Computed values

Calculations on R3m-phase InGaZnO4 doped on the Ga site at Ta/(Ta + Ga) = 25 at.% (3.1×10²¹ Ta atoms/cm³) (layered Ga/Zn ordering, periodically repeated neutral impurities, r2SCAN lattice of the pure host crystal, spin-orbit coupling not included) with TASK on r2SCAN geometries (remark: the same calculation in HSE06 missed its lab check) yield a rigid-band optical mass m*_opt along c of the undoped crystal at matched electron density of 1.07 m₀ and an in-plane (⊥ c) electron optical mass for the rigid-band host at equal carrier concentration of 0.549 m₀.
With HSE06 on r2SCAN geometries, we obtain for 4H-SiC (P63mc) with a substitutional Sb concentration of 1.3×10²¹/cm³ (2.78% of Si lattice sites) (r2SCAN cell dimensions of the dopant-free crystal, periodic neutral dopants, k site 4-fold coordinated by C, local point group 3m, spin-orbit effects excluded) (remark: this method missed its lab check; another form is close in energy, and other methods may prefer it) a rigid-band optical mass m*_opt along c of the undoped crystal at matched electron density of 0.695 m₀ and an in-plane (⊥ c) electron optical mass for the rigid-band host at equal carrier concentration of 0.365 m₀.
With TASK on r2SCAN geometries, we obtain for R3m-phase InGaZnO4 doped on the O site at H/(H + O) = 2.78 at.% (1.4×10²¹ H atoms/cm³) (crystal with Ga and Zn in separate layers, periodic array of neutral dopants, site beside 1 Ga and 3 Zn, at the undoped r2SCAN lattice, site symmetry m, no spin-orbit coupling) (remark: the same calculation in HSE06 missed its lab check) a rigid-band optical mass m*_opt along c of the undoped crystal at matched electron density of 0.557 m₀ and an in-plane (⊥ c) electron optical mass for the rigid-band host at equal carrier concentration of 0.444 m₀.
With HSE06 on r2SCAN geometries, we obtain for 4H-SiC (P63mc) with a substitutional Sb concentration of 1.3×10²¹/cm³ (2.78% of C lattice sites) (ordered neutral h-site dopants, 4 Si neighbors, undoped-host lattice (r2SCAN), site sym. 3m, w/o SOC) (remark: this method missed its lab check; another form is close in energy, and other methods may prefer it) a rigid-band optical mass m*_opt along c of the undoped crystal at matched electron density of 0.695 m₀ and an in-plane (⊥ c) electron optical mass for the rigid-band host at equal carrier concentration of 0.365 m₀.